Computed values

crystal, system, functional, electron band mass [m₀]
HfSn2S6, "isolated sheet, +1.2% biaxial strain in its plane", DFT (PBEsol), 0.61